Relaxed structures from a DFT study of the aqueous cleavage of the Si-C bond of Si(OH)3-C6H5 (a cluster model of a low-k film, as made or after a plasma) by acid hydrolysis with H3O⁺; 3 further explicit waters

They can include metastable forms and fragments. Learned potentials proposed many of the starting structures.

The reactants' complex (6 C, 17 H, 7 O and 1 Si atoms, charge +1, singlet), relaxed in B3LYP-D4 in a continuum of water:
31
pbc="F F F"
O -3.815 0.626 0
Si -2.209 0.776 -0.325
O -2.072 0.414 -1.932
O -1.798 2.318 0.03
C -1.121 -0.436 0.559
C -0.928 -1.741 0.062
C -0.147 -2.666 0.759
C 0.454 -2.304 1.971
C 0.279 -1.01 2.477
C -0.5 -0.085 1.775
O 0.903 2.731 0.258
O 2.041 0.894 -1.241
O 0.424 -0.129 -2.906
O 2.981 -0.93 0.299
H -4.148 0.931 0.857
H -2.67 0.838 -2.567
H -0.838 2.535 0.102
H -1.393 -2.04 -0.881
H -0.007 -3.674 0.36
H 1.058 -3.03 2.521
H 0.751 -0.722 3.42
H -0.628 0.92 2.184
H -0.507 0.055 -2.628
H 1.141 2.596 1.191
H 1.222 3.622 0.039
H 1.589 1.592 -0.668
H 2.394 0.15 -0.63
H 0.522 0.284 -3.779
H 1.359 0.491 -1.911
H 2.27 -1.356 0.81
H 3.394 -1.649 -0.206

The products' complex (6 C, 17 H, 7 O and 1 Si atoms, charge +1, singlet), relaxed in B3LYP-D4 in a continuum of water:
31
pbc="F F F"
O -0.321 4.018 -0.763
Si -0.223 2.463 -0.274
O 0.337 1.468 -1.476
O 0.842 2.572 0.953
C 0.272 -1.332 0.793
C 1.642 -1.111 0.617
C 2.377 -0.451 1.609
C 1.738 -0.011 2.777
C 0.365 -0.231 2.95
C -0.367 -0.892 1.957
O -1.685 1.905 0.137
O -0.968 -0.549 -2.481
O 0.363 -2.73 -2.55
O -2.754 -0.524 -0.602
H -0.947 4.24 -1.468
H -0.396 0.213 -2.142
H 1.094 1.771 1.443
H 2.14 -1.45 -0.295
H 3.447 -0.275 1.474
H 2.311 0.504 3.552
H -0.133 0.116 3.859
H -1.438 -1.063 2.09
H -0.301 -1.846 0.019
H 1.239 1.591 -1.811
H -2.023 1.008 -0.092
H -0.407 -1.413 -2.494
H -1.706 -0.648 -1.792
H 1.006 -2.807 -1.826
H 0.884 -2.828 -3.364
H -2.698 -1.231 0.062
H -3.689 -0.476 -0.862

An intermediate (6 C, 17 H, 7 O and 1 Si atoms, charge +1, singlet), relaxed in B3LYP-D4 in a continuum of water:
31
pbc="F F F"
O 1.023 0.349 -2.407
Si 1.004 0.566 -0.817
O 2.35 1.286 -0.347
O -0.339 1.173 -0.171
C 1.199 -1.431 -0.05
C -0.003 -1.99 -0.578
C -1.125 -2.107 0.231
C -1.05 -1.729 1.58
C 0.144 -1.251 2.14
C 1.274 -1.127 1.342
O 2.501 2.188 2.09
O -1.278 -0.42 -3.525
O -0.21 2.197 2.437
O -2.6 0.598 -1.296
H -1.251 0.95 -0.561
H -0.39 1.868 1.53
H -1.489 -0.02 -4.384
H -0.041 -2.288 -1.628
H -2.058 -2.501 -0.175
H -1.938 -1.82 2.211
H 0.186 -0.988 3.198
H 2.214 -0.765 1.762
H -3.078 -0.101 -0.822
H 1.541 2.28 2.322
H 2.865 3.086 2.135
H -1.337 -1.379 -3.667
H -2.285 0.177 -2.129
H -0.61 3.079 2.469
H 2.449 1.649 0.595
H 2.135 -1.577 -0.607
H 0.197 0.046 -2.879
